tetragonal Ti$_2$NbBi (P4$_2$/mmc) by r²SCAN -> shear modulus 32 GPa, tensile modulus 89 GPa
tetragonal SrRh$_4$Si$_3$ (P4/mmm) by r²SCAN -> shear modulus 66 GPa, tensile modulus 163 GPa
tetragonal MnNiAl$_2$ (P4/mmm) by r2SCAN+DMFT at 600 K with a fixed double counting -> DMFT luminous transmittance of a 10 nm thick metallic film 29 %, paramagnetic gap from the DMFT optics calculation 0.0 eV, ratio of DMFT to DFT optical spectral weight up to 0.5 eV 63 %, α$_{DMFT}$(λ = 5000 nm) 26.2 per μm, R(5000 nm) from DMFT 83 %, share of incident solar energy absorbed by a flat surface in DMFT 41.7 %
trigonal PbCu$_2$SiS$_4$ (P3$_2$21) by the Bethe-Salpeter equation for an X-ray absorption spectrum (on r2SCAN's bands) (remark: at one of S's 2 sites) -> X-ray absorption cross section at the first maximum of the sulfur K edge from the Bethe–Salpeter equation 0.25 Mb
orthorhombic Ti$_2$VO$_4$ (Imma) by r²SCAN -> shear modulus 57 GPa, tensile modulus 155 GPa
SrNi4O8 (R-3m), element: Ni by PBEsol+U+V (U and V by linear response) -> maximum atomic moment m$_{max}$ within PBEsol+U+V 1.68 μB
hexagonal Fe$_3$InGe$_2$ (P6/mmm), (20$\bar{2}$1) surface plane by r²SCAN -> workfunction 4.31 eV
AgZn2InS4 (Pmn21) by r²SCAN -> heat of formation -0.77 eV/atom
tetragonal TiTa$_6$Mo$_5$ (P4/mmm) by r2SCAN+rVV10 -> principal plasma energy ratio ħω_p,mid/ħω_p,max 1, solar absorption efficiency of a flat surface 35 %, visible light transmission (VLT) at 10 nm film thickness 20 %, localized surface plasmon resonance quality factor −ε$_1$/ε$_2$ at 633 nm 0.00, reflectance at 633 nm 55 %, ΔR between polarizations at 633 nm 0 points
cubic ordered VW$_{0.5}$Mo$_{0.5}$ (F$\bar{4}$3m) by r²SCAN -> magnetic moment 0.00 μB/atom
double perovskite Sr$_2$ScSbO$_6$ (P2$_1$/c) by Boltzmann equation in r2SCAN -> Wigner coherence term as a fraction of the total lattice thermal conductivity at 300 K (r2SCAN, Boltzmann transport) 14.99 %, r2SCAN Boltzmann-transport lattice thermal conductivity anisotropy (highest/lowest direction) at 300 K 1.20, minimum over directions of the lattice thermal conductivity κ$_l$ at 300 K from r2SCAN Boltzmann transport 3.16 W/mK, mean phonon Γ/ω at 300 K (r2SCAN BTE) 2.49 %, average lattice thermal conductivity at 300 K (r2SCAN) 3.41 W/mK
monoclinic CdZn$_2$Te$_3$ (Cc) by G₀W₀@r2SCAN (with r2SCAN's spin-orbit coupling added) -> calculated G0W0+SOC direct band gap 1.90 eV, smallest vertical gap minus band gap by single-shot GW including spin-orbit effects 0.00 eV
monoclinic MnPdO$_4$ (P2$_1$/c), (11$\bar{1}$) surface plane by r²SCAN -> workfunction 7.35 eV
orthorhombic Nb$_3$C (Pmmn), (130) surface plane by r²SCAN -> surface energy per unit area 2.60 J m-2
fluorite-type RaF$_2$ by r2SCAN+rVV10 -> magnetic moment 0.00 μB/atom
cubic La$_{12}$Ni$_6$Sb (Im$\bar{3}$) by r²SCAN -> atomic volume 28.3 Å³/atom
tetragonal BaPd$_8$As$_4$ (I4/m) by r²SCAN -> principal plasma energy ratio ħω_p,mid/ħω_p,max 1, solar absorption efficiency of a flat surface 41 %, visible light transmission (VLT) at 10 nm film thickness 36 %, localized surface plasmon resonance quality factor −ε$_1$/ε$_2$ at 633 nm 0.46, reflectance at 633 nm 59 %, ΔR between polarizations at 633 nm 2 points
rhombohedral ordered Mg$_{0.5}$Hg$_{0.5}$Te (R3m) by HSE06 -> calculated E$_g$^dir 1.03 eV
CdAlAsSe (Pca21), (010) surface by r²SCAN -> surface energy per unit area 0.30 J m-2
orthorhombic ScPtGe (Pnma) by Meep, on r2SCAN -> ER of the wire-grid polarizer (WGP) at 365 nm 29.9 dB, pass-axis transmittance of the wire grid at 365 nm 65 %
InSiTe3 (P-31m) by r2SCAN+rVV10 -> static k value 17.3
orthorhombic Zn$_2$TaN$_3$ (Cmc2$_1$) by AMSET without the carriers' screening of phonons (r2SCAN's bands fitted to HSE06's, with spin-orbit coupling) -> relative contribution of polar optical phonons to electron scattering in the pure crystal at 900 K 98 %, AMSET n-type PF_best/PF_worst at 900 K and the optimal doping for the best axis 9.9, peak n-type thermoelectric power factor S²σ at 900 K along the most favorable axis, from AMSET 18.8 μW/(cm K²), n-type electrical conductivity from AMSET at a carrier density of 10¹⁹ cm⁻³ and T = 900 K 9 S/cm, μ$_e$ (n = 10¹⁹ cm⁻³, 900 K, AMSET) 6 cm² V⁻¹ s⁻¹
tetragonal Pr$_3$Mo$_2$N$_6$ (I4/mmm) by r²SCAN (remark: 4f moments left out) -> magnetic moment 0.00 μB/atom
Ba3GaGe3 (Imm2) by r²SCAN -> magnetic moment 0.00 μB/atom